Computed values

DFT-HSE06 gives the (010) surface of Fe2Hf3Si4 in C2/m (7.8 Å film) a net spin moment of 0.5 μB per atom.

optB88-vdW gives a slab model of the (010) surface of osmium telluride OsTe2 (about 13 Å thick, with Se for the outermost Te) a calculated direct band gap of 0.453 eV.

OFR2 gives a neutral magnesium antisite on the zinc site in intermetallic Mg4LaZn in Pmma, orthorhombic (24-atom cell) a DOS within ~0.4 eV of EF of 0.559 states/eV per atom.

mBEEF predicts that carbon-site nitrogen (next to 6 Ti) in titanium molybdenum carbide Ti2Mo2C3 in R-3m, rhombohedral (1 in 12) (remark: doubtful: it includes the strain energy of another functional's geometry) has a substitutional energy of -2.2 eV.

BEEF-vdW predicts that the cesium ruthenium phosphide CsRu2P2 in I4/mmm, tetragonal has a DOS within ~0.4 eV of EF of 0.505 states/eV per atom.

DFT-HSE06 gives the LaZnPS(11-20) surface in R-3m, rhombohedral (10.8 Å film) an electron affinity χ of 2.7 eV.

DFT-HSE06 gives Pb3CdSeTe3 in Cm a formation energy per atom of -0.5 eV per atom.

DFT (LDA) predicts that aluminum-site lead (site 6 of 6) in ordered AlP0.875As0.125 in Amm2, orthorhombic (1 in 16) (remark: doubtful: it includes the strain energy of another functional's geometry) has a substitutional energy of 2.4 eV.

DFT (LDA) predicts that a (001)-oriented surface of yttrium copper sulfide YCuS2 in P212121, orthorhombic (6.2 Å film) has a calculated direct band gap of 1.686 eV.

DFT-PBEsol predicts that C substituting for N (site 5 of 7) in InGa2Al4N7 in R3m (1 in 21) (remark: doubtful: the moment doesn't fit the electron count, so bands are partly filled on this k-mesh) has a total magnetization of the cell of 0.750 Bohr magnetons and a largest atomic spin magnetic moment of 0.259 Bohr magnetons.

r2SCAN+rVV10 gives PtSeS in P3m1, trigonal (remark: doubtful: it includes the strain energy of another functional's geometry) a mixing enthalpy with respect to P-3m1 PtS2 and P-3m1 PtSe2 of 11.81 meV/atom.

DFT (LDA) gives a slab model of the (11-20) surface of cesium platinum fluoride CsPtF6 (about 8 Å thick (on the ordered crystal's own axes), with Br for the outermost F) a calculated energy gap of 0.0 eV.

DFT-r2SCAN gives zinc-site mercury in strontium ruthenium zinc oxide Sr2RuZnO6 in C2/m, monoclinic (1 in 4) a DOS within ~0.4 eV of EF of 0.329 states/eV per atom, a spin polarisation near the Fermi level of 91.89 %, a total magnetization of the cell of 8 Bohr magnetons and a largest atomic spin magnetic moment of 1.245 Bohr magnetons.

DFT-r2SCAN gives intermetallic BaIrRhGa5 in C2/m, monoclinic a V/N of 20 Å³ per atom.

r2SCAN+D3(BJ) predicts that HfTi2Te2Se4 in C2/c, monoclinic has a D_calc of 6.242 g/cm^3, an average nearest-neighbour interatomic distance of 2.618 Å, a unit-cell parameter a of 6.392 Å, a b-axis length of 11.04 Å, a c lattice constant of 12.74 Å and a ∠(a, c) of the conventional cell of 90.74 °.

DFT-HSE06 gives a slab model of the (0001) surface of AcAt3 (about 12 Å thick, with I for the outermost At) a calculated energy gap of 3.2 eV.

rVV10 predicts that a sheet of MoSTe in Pmmn (2 layers) has an electron affinity χ of 4.3 eV.

r2SCAN+D3(BJ) gives lanthanum-site strontium in double perovskite MgLa2GeO6 (1 in 6) a substitutional energy of 3.9 eV.

DFT-r2SCAN gives a (101)-oriented surface of barium ruthenium phosphide BaRuP in P4/nmm, tetragonal (14.9 Å film) a calculated energy gap of 0.0 eV.

optPBE-vdW predicts that intermetallic Pt5Pd2Zn in I4/mmm, tetragonal has a DOS within ~0.4 eV of EF of 1.048 states/eV per atom.

DFT-r2SCAN predicts that a neutral Se-on-Ge antisite (next to 1 S, 4 Se and 1 Te) in Ge6SSe2Te3 in P1 (24-atom cell, from the pure elements) has a formation enthalpy of 1.3 eV.

DFT-PBEsol gives a neutral Pd vacancy (site 1 of 2) in CaYPd6 in P-6m2 (24-atom cell) a DOS within ~0.4 eV of EF of 0.691 states/eV per atom.

MACE-MPA-0 (machine-learned potential) predicts that a neutral Si-on-Ni antisite in CoNi3Si4 in R3 (32-atom cell, from the pure elements) has a formation enthalpy of 3.4 eV.

DFT-r2SCAN predicts that Ga7BAs4Sb4 in Amm2, orthorhombic has a unit-cell parameter a of 4.092 Å, a b-axis length of 8.186 Å and a c lattice constant of 23.21 Å.

SevenNet-l3i5 (machine-learned potential) gives intermetallic LiPtSn in F-43m, cubic a G_Hill of 14.49 GPa, a Young's modulus (Voigt–Reuss–Hill average) of 41.07 GPa, a stiffness matrix element C11 of 98.37 GPa, a stiffness matrix element C12 of 75.36 GPa, a stiffness matrix element C44 of 16.90 GPa and a polycrystalline Poisson's ratio ν (Hill average) of 0.418.

DFT (LDA) gives a (100)-oriented surface of magnesium manganese copper sulfide MgMnCu2S4 in I-42m, tetragonal (8.0 Å film) (remark: doubtful: it includes the strain energy of another functional's geometry) a γ_surf of 0.9 J m⁻².

DFT-HSE06 gives a (11-20)-oriented surface of strontium zinc silicide SrZnSi in P63/mmc, hexagonal (8.5 Å film) an E_vac − E_VBM of 3.7 eV.

DFT-HSE06 gives Pb substituting for Al (site 2 of 4) in Ga2Al4AsSb5 in P3m1 (1 in 16) (remark: doubtful: it includes the strain energy of another functional's geometry) a substitutional energy of 1.6 eV.

DFT-PBEsol gives a (10-10)-oriented surface of tantalum chromium nitride TaCrN in P31m, trigonal (13.1 Å film) a γ_surf of 2.8 J m⁻².

DFT-r2SCAN predicts that the (001) surface of RbTlAu2I4 in I222 (13.0 Å film) has an E_vac − E_VBM of 6.1 eV.

DFT-HSE06 predicts that intermetallic CaMg14Zr in P-6m2, hexagonal has a DOS within ~0.4 eV of EF of 0.448 states/eV per atom.

PBEsol+DMFT gives the (100) surface of FeIr2Rh in I4/mmm (3.8 Å film) a largest persistent d-electron local moment in the paramagnet of 2.668 Bohr magnetons and a highest instantaneous on-site magnetic moment of the d electrons of 2.873 Bohr magnetons.